DFT results

crystal & symmetry & system & functional & result \\
\hline
rhombohedral MgZnGaNbO6 & R3, rhombohedral & - & GGA-PBEsol & modulus of rigidity (G) 72 GPa; Young's modulus 190 GPa \\
tetragonal Th4AuBi2As & P4/mmm, tetragonal & (2 0 1) surface plane & r2SCAN+rVV10 & workfunction 3.46 eV \\